- CdHg2S3 (space group Cmc2_1, no. 36): DFT-r2SCAN ΔEf -0.42 eV atom⁻¹
- Hf2P2S (space group P-3m1, no. 164): revPBE (remark: doubtful: it includes the strain energy of another functional's geometry) ΔEf -0.75 eV atom⁻¹
- CdZnCl4 (space group C2/m, no. 12): MACE-MPA-0+D3(BJ) (machine-learned potential) ΔEf -1.28 eV atom⁻¹
- Fe6Ni2As3P (space group Pm, no. 6): MACE-MPA-0 (machine-learned potential) ΔEf -0.20 eV atom⁻¹